compound	space group	functional	remark	formation energy [eV/atom]	lab value
scheelite-type PbWO₄	I4₁/a	r²SCAN	doubtful: it includes the strain energy of another functional's geometry	-2.1	formation enthalpy = -268.1 kcal/mol, or -1.938 eV/atom (stolzite)
Cu₇Pb	Fm3̄m	r²SCAN-L	-	0.2	-
Rb3CoH6	Fm-3m	SevenNet-l3i5 (machine-learned potential)	-	-0.1	-
VCo₄Ga₃	I4/mmm	mBEEF	doubtful: it includes the strain energy of another functional's geometry	-0.4	-
Na₂AgCuTe₂	P6̄m2	r²SCAN	-	-0.6	-
VMo₃S₇Se	P3m1	r²SCAN	doubtful: it includes the strain energy of another functional's geometry	-1.0	-
CaMgSb	I4/mmm	r²SCAN+rVV10	doubtful: it includes the strain energy of another functional's geometry	-0.9	-
MnGe4Te5	I4	LDA	not the ground state; doubtful: it includes the strain energy of another functional's geometry	0.0	-
TiZn₂Al₅	C2/m	HSE	-	-0.2	-
Y6ScInN8	P2/m	PET-OMat-S (machine-learned potential)	-	-1.5	-
Ga₃AlPBi₃	Pmm2	PET-MAD-S 1.6 (machine-learned potential)	-	-0.1	-
K₂AgCoCl₆	P3̄m1	PET-OMat-S (machine-learned potential)	-	-1.3	-
HfW₄Si₃C₈	P3m1	GGA-PBEsol	-	0.3	-
Cs₂GeCl₃Br	I4mm	r²SCAN+D3(BJ)	-	-1.7	-
Hf₄Te₅S₃	Cm	r²SCAN+D3(BJ)	-	-1.3	-
Mn₃Ag₅	P2/m	HSE	doubtful: it includes the strain energy of another functional's geometry	0.1	-